Simulation summary

crystal  symmetry  case  functional  remark  result  experimental value
trigonal Mo<sub>2</sub>WS<sub>5</sub>Te  P3m1  ε<sub>biax</sub> = +0.5% in the (0001) plane  rVV10  -  lowest q = 0 optical phonon frequency ν<sub>opt</sub> (minus sign if imaginary) 21.72 cm⁻¹  -
Au2InSnSb2  R3m  -  PET-OMat-S (machine-learned potential)  -  lowest q = 0 optical phonon frequency ν<sub>opt</sub> (minus sign if imaginary) 23.01 cm⁻¹  -
orthorhombic Cu<sub>5</sub>Co  Cmmm  -  vdW-DF-cx  -  electronic DOS in a window of about ±0.2 eV centered on the Fermi energy 0.851 states/eV per atom; near-E<sub>F</sub> spin polarization -64.01 %; maximum site-projected spin moment 1.255 μB  -
PtNi3O6  R3  +3% biaxial strain in the (0001) plane, other dimensions held  r²SCAN  -  net magnetization 0.00 μ_B/atom  -
monoclinic ordered MgZnSn<sub>0.5</sub>Si<sub>0.5</sub>O<sub>4</sub>  C2/m  -  r²SCAN  -  crystal density 5.126 g/cc; average nearest-neighbor distance ⟨d<sub>NN</sub>⟩ 1.892 Å; lattice parameter along the a axis 10.27 Å; unit cell dimension b 5.877 Å; c-axis lattice parameter 5.966 Å; conventional unit cell angle β 125.2 degrees  -
hexagonal InAuY  P-62m  -  OFR2  -  electronic DOS in a window of about ±0.2 eV centered on the Fermi energy 0.349 states/eV per atom  -
cubic cesium aluminum hydride (CsAlH<sub>4</sub>)  F-43m  -  r²SCAN  without LO-TO splitting  maximum zone-center phonon frequency (no LO-TO splitting) 1804 cm⁻¹  -
rhombohedral ScMgSe<sub>2</sub>  R-3m  -  GGA-PBEsol  -  calculated band gap 0.00 eV  -
monoclinic WSrMg<sub>2</sub>O<sub>6</sub>  C2/m  -  r²SCAN  -  atomic volume 13.3 A^3/atom  -
cubic CdNiRhSc  F-43m  -  r²SCAN  -  atomic volume 15.7 A^3/atom  -
monoclinic ordered MgSe<sub>0.4</sub>S<sub>0.2</sub>Te<sub>0.4</sub>  Cm  -  PBEsol+D3(BJ)  -  atomic volume 27.7 A^3/atom  -
monoclinic HfO2  P21/c  +1.5% shear strain between [100] and [010]  r²SCAN  without LO-TO splitting  maximum zone-center phonon frequency (no LO-TO splitting) 772 cm⁻¹  unstrained HfO2 (monoclinic, P21/c): highest zone-centre phonon = 774 cm⁻¹ (highest Raman-active mode, Raman spectroscopy)
monoclinic Al<sub>2</sub>Sr<sub>3</sub>As<sub>3</sub>P  C2  -  GGA-PBEsol  -  atomic volume 25.7 A^3/atom  -
orthorhombic Al<sub>2</sub>NiCo  Pmc2<sub>1</sub>  -  HISS  doubtful: it relaxed to a cell whose proportions differ from the given one's by over 8%  electronic DOS in a window of about ±0.2 eV centered on the Fermi energy 0.327 states/eV per atom  -
ScZrTi2As2  I4mm  -  GGA-PBEsol  -  atomic volume 17.2 A^3/atom  -
tetragonal Al<sub>6</sub>Cu<sub>2</sub>RhPt<sub>3</sub>  I4mm  ε<sub>biax</sub> = +1% in the (001) plane  GGA-PBEsol  -  atomic volume 13.8 A^3/atom  -